| crystal | symmetry | method | volume [Å³/atom] |
|---|---|---|---|
| Ga4N3P | P3m1 | MS1 | 13 |